First-principles data

According to r²SCAN, K2RhF8 (space group C2/m) has a calculated smallest valence-to-conduction band separation at the same k-point of 0.51 eV.

At the r2SCAN+U+rVV10 level, CsUVCl6 (space group P312) shows a calculated energy gap including spin-orbit interaction of 1.39 eV.

At the r2SCAN + SOC level, MnIrGe (space group Pnma) shows a mL(Mn) with spins along the c direction of 0.045 μ_B, a mL(Ge) with spins along the c direction of -0.008 μ_B, a Mn orbital moment for magnetization along the a axis of 0.043 μ_B and an Ir orbital moment for magnetization along the a axis of -0.001 μ_B.

According to r2SCAN + SOC, WCr3B2 (space group Fmm2) has a magneto-crystalline anisotropy energy density K_MCA of 0.49 MJ/m³ and an anisotropy energy E_ani of 0.093 meV per magnetic atom.

At the r²SCAN level, Ba2YbTaO6 (space group R-3) shows a magnetic polarization J of 0.079 T.

According to r2SCAN+rVV10 with HSE06 band edges, S on N's site in C12H16CaK2N12O16 (space group C2/m) (site 4g at 0 0.15 0, in equilibrium with the phases into which the crystal would decompose) (remark: further charges may be stable) has an E_f(q = +1, EF = E_VBM) of -0.16 eV.

According to r2SCAN+rVV10, Sr6RhN (space group C2/m) has an electric field gradient asymmetry η at the rhodium nucleus of 0.30, a zz component of the N electric-field-gradient tensor in its principal axis system of 0.42 ×10²¹ V/m², an electric field gradient asymmetry η at the nitrogen nucleus of 0.23, a N quadrupolar coupling constant CQ (absolute value) of 0.205 MHz and a highest nuclear quadrupole resonance frequency of nitrogen of 0.166 MHz.

According to r2SCAN+rVV10 with HSE06 band edges, a Pm-for-Pb substitution in β-lead monoxide (defect formation energy minimized over growth conditions) has an E_f(q = +1, EF = E_VBM) of -0.55 eV.

At the r2SCAN + SOC level, FeCo6Rh (space group Amm2) shows a Fe orbital moment for magnetization along the a axis of 0.059 μ_B, a Rh orbital moment for magnetization along the a axis of 0.058 μ_B, a mL(Fe) with spins along the c direction of 0.058 μ_B and a mL(Rh) with spins along the c direction of 0.058 μ_B.

At the r²SCAN level, Au-197 Mossbauer data on YRhPdAu (space group Pmmm) shows an Au quadrupole splitting of -1.65 mm/s, a zz component of the Au electric-field-gradient tensor in its principal axis system of -15.1 ×10²¹ V/m² and an electric field gradient asymmetry η at the gold nucleus of 0.46.

According to r2SCAN+rVV10 shifted to the HSE06 gap, BiGaV2S6 (space group P21/m) has a calculated blueshift of the absorption onset from the bandgap of 0.00 eV, an absorption threshold for vertical transitions at α = 10 μm⁻¹ of 1.82 eV, an α_direct at λ = 589 nm of 10 per μm and a photovoltaic efficiency limit of a 0.5 μm film from direct optical transitions of 29.3 %.

At the r²SCAN level, amorphous Ti0.9Zr0.1O2 on monolayer MoS2 (remark: a learned potential made the glass; this method failed its lab check) shows a dielectric layer mass density of 3.494 g/cm^3 and an insulator ε∞ of 4.691.

At the r²SCAN level, Cu2MgSiTeSe3 (space group Cm) shows a root-mean-square displacement of copper atoms along a at 298 K of 0.134 Å, a b-axis RMS displacement of Cu at 298 K of 0.132 Å, a u_rms of Cu along c at 298 K of 0.136 Å, a root-mean-square displacement of magnesium atoms along a at 298 K of 0.120 Å, a b-axis RMS displacement of Mg at 298 K of 0.119 Å and a u_rms of Mg along c at 298 K of 0.136 Å.

At the r²SCAN level, HfNb3S6 (space group P6322) shows a S quadrupolar coupling constant CQ (absolute value) of 3.04 MHz and a highest nuclear quadrupole resonance frequency of sulfur of 1.53 MHz.

According to r²SCAN, BaAlF6 (space group Fm-3m) has a zz component of the Ba electric-field-gradient tensor in its principal axis system of -0.56 ×10²¹ V/m², an electric field gradient asymmetry η at the barium nucleus of 0.00, a Ba quadrupolar coupling constant CQ (absolute value) of 3.22 MHz, a highest nuclear quadrupole resonance frequency of barium of 1.61 MHz, a zz component of the Al electric-field-gradient tensor in its principal axis system of -0.014 ×10²¹ V/m² and an electric field gradient asymmetry η at the aluminum nucleus of 0.00.

At the r2SCAN + SOC level, iron orthoniobate (space group Pnc2) shows a magneto-crystalline anisotropy energy density K_MCA of 0.17 MJ/m³ and an anisotropy energy E_ani of 0.070 meV per magnetic atom.

At the G0W0@r2SCAN level, rock-salt silver(I) bromide (geometry optimized with r2SCAN) shows a calculated band gap of 2.61 eV. Measurements on AgBr (Fm-3m) find a band gap of 2.6 eV (NaCl structure, 298 K).

According to r2SCAN+rVV10 with HSE06 band edges, a Sb2Se3(100) (Pnma)/PbS(100) (Fm-3m) stack (remark: this method missed its lab check) has a CBM of Sb2Se3 relative to PbS of 0.00 eV.

At the r2SCAN+rVV10 level, ZnSnSb2(101) (I-42d) grown on AgGaTe2(101) (I-42d), lattice match 2 shows an interfacial dipole step Δ_dip of -0.49 eV.

At the r²SCAN level, the 193Ir Mössbauer spectrum of Zr5IrCu4 (space group P4/mmm) shows an Ir quadrupole splitting of -1.85 mm/s, a zz component of the Ir electric-field-gradient tensor in its principal axis system of -12.0 ×10²¹ V/m² and an electric field gradient asymmetry η at the iridium nucleus of 0.00.

According to r2SCAN+rVV10, Ti3IrSe8 (space group R-3m) has a zz component of the Ir electric-field-gradient tensor in its principal axis system of -15.0 ×10²¹ V/m² and an electric field gradient asymmetry η at the iridium nucleus of 0.00.

According to r2SCAN + SOC, Y2CrCoSi2C (space group Cm) has a magneto-crystalline anisotropy energy density K_MCA of 0.058 MJ/m³ and an anisotropy energy E_ani of 0.040 meV per magnetic atom.

At the r²SCAN level, the 197Au Mössbauer spectrum of Hf2IrAu (space group P4/mmm) shows an Au quadrupole splitting of 0.38 mm/s, a zz component of the Au electric-field-gradient tensor in its principal axis system of 3.60 ×10²¹ V/m² and an electric field gradient asymmetry η at the gold nucleus of 0.00.

According to r²SCAN, Ca12Au6Al (space group Im-3) has a zz component of the Au electric-field-gradient tensor in its principal axis system of 19.6 ×10²¹ V/m² and an electric field gradient asymmetry η at the gold nucleus of 0.46.

According to r2SCAN+rVV10, K8I3Br4 (space group C2/m) has a formation energy of -1.69 eV/atom.

At the r²SCAN level, NiFeS4 (space group P21/c) shows a TN of 280 K, a mean-field critical temperature of 337 K, a ΘCW of 37 K, a spin wave (SW) bandwidth WSW of 117 meV and a largest spin-wave velocity of 39 km s⁻¹.

According to r²SCAN, Pd6AuSn2 (space group C2/m) has a zz component of the Au electric-field-gradient tensor in its principal axis system of -2.71 ×10²¹ V/m², an electric field gradient asymmetry η at the gold nucleus of 0.75, an Au quadrupolar coupling constant CQ (absolute value) of 35.8 MHz and a highest nuclear quadrupole resonance frequency of gold of 19.5 MHz.

At the r²SCAN level, SrAg6Sb2 (space group P4/mmm) shows a visible light transmission (VLT) through a 10 nm film of 38 %.

At the r²SCAN level, Ir-193 Mossbauer data on TbIr2B2 (space group Fddd) shows an Ir quadrupole splitting of 3.72 mm/s, a zz component of the Ir electric-field-gradient tensor in its principal axis system of 24.1 ×10²¹ V/m² and an electric field gradient asymmetry η at the iridium nucleus of 0.04.

According to r2SCAN + SOC, SrMnIn4 (space group Cmcm) has a mL(Mn) with spins along the c direction of 0.007 μ_B and an orbital magnetic moment of manganese with spins along the b axis of 0.018 μ_B.

According to r²SCAN, Os-189 Mossbauer data on Pb2CdOsO6 (space group P21/c) has an eQV_zz(Os) of -2.45 mm/s, a zz component of the Os electric-field-gradient tensor in its principal axis system of -3.44 ×10²¹ V/m² and an electric field gradient asymmetry η at the osmium nucleus of 0.86.

At the r²SCAN level, Ba2Pt6GeB (space group R-3m) shows a zz component of the B electric-field-gradient tensor in its principal axis system of 0.20 ×10²¹ V/m².